DFT results

Task: estimate the r2SCAN molecular dynamics result for one impact of a neutral 15 eV Ar atom on pristine W(110) (at normal incidence, aiming point 0.1 Å from the highest W atom, line of incidence 0.10 Å from surface W and 1.48 Å from W at a depth of 2.1 Å, substrate at 0 K, depths relative to the highest substrate atom, positive into the substrate) (remark: one trajectory, not a mean).
Answer: total kinetic energy of the slab atoms after 1.3 fs 0.00 eV, total kinetic energy of the slab atoms after 8.9 fs 0.00 eV, total kinetic energy of the slab atoms after 16.6 fs 0.00 eV, total kinetic energy of the slab atoms after 24.3 fs 0.00 eV, total kinetic energy of the slab atoms after 34.8 fs 0.87 eV and total kinetic energy of the slab atoms after 36.4 fs 1.67 eV